First-principles data

When In$_2$Ga$_3$P$_4$Sb (space group R3m, no. 160) (ε$_{biax}$ = -0.8% in the (0001) plane) is calculated with SOGGA (remark: without LO-TO splitting), the maximum zone-center phonon frequency (no LO-TO splitting) is 368 cm-1. When BaSeBr (space group Immm, no. 71) (uniaxial strain ε = -3% along [010]) is calculated with DFT-PBEsol (remark: without LO-TO splitting), the maximum zone-center phonon frequency (no LO-TO splitting) is 267 cm-1. We ran optPBE-vdW on C$_3$S$_2$ (space group Cmce, no. 64) (remark: without LO-TO splitting) and found that its maximum zone-center phonon frequency (no LO-TO splitting) is 2138 cm-1. When In$_2$Ag$_2$SnSb (space group P4mm, no. 99) is calculated with DFT-HSE06 (remark: without LO-TO splitting), the maximum zone-center phonon frequency (no LO-TO splitting) is 118 cm-1. When La$_2$ZnO$_4$ (space group I4/mmm, no. 139) is calculated with BEEF-vdW (remark: without LO-TO splitting), the maximum zone-center phonon frequency (no LO-TO splitting) is 463 cm-1. We ran DFT-PBEsol on Ba2CaB2O6 (space group R-3m) (remark: without LO-TO splitting) and found that its maximum zone-center phonon frequency (no LO-TO splitting) is 1214 cm-1. When Tl$_2$PdHgF$_6$ (space group C2/m, no. 12) is calculated with DFT-r2SCAN (remark: without LO-TO splitting), the maximum zone-center phonon frequency (no LO-TO splitting) is 499 cm-1. We ran DFT-PBEsol on CsNa$_2$BN$_2$ (space group I4/mmm, no. 139) (remark: without LO-TO splitting) and found that its maximum zone-center phonon frequency (no LO-TO splitting) is 1638 cm-1. When Te (phase not stated) at ambient pressure is measured, the highest zone-centre phonon is 142 cm⁻¹ (single crystal, 300 K, transverse mode, E perpendicular to c, infrared reflectivity oscillator fit). When Te (space group R$\bar{3}$, no. 148) (pressure: 1 GPa) is calculated with PET-OMAD-S (machine-learned potential) (remark: without LO-TO splitting), the maximum zone-center phonon frequency (no LO-TO splitting) is 128 cm-1. When WMoAl$_{10}$ (space group P312, no. 149) is calculated with EAM (force field) (remark: without LO-TO splitting), the maximum zone-center phonon frequency (no LO-TO splitting) is 280 cm-1. We ran DFT-PBEsol on BaCaMgTe$_3$ (space group Cmcm, no. 63) (ε$_{biax}$ = -3% in the (100) plane) (remark: without LO-TO splitting) and found that its maximum zone-center phonon frequency (no LO-TO splitting) is 277 cm-1. When MoP$_2$ (space group Cmc2$_1$, no. 36) is calculated with DFT-HSE06 (remark: without LO-TO splitting), the maximum zone-center phonon frequency (no LO-TO splitting) is 559 cm-1.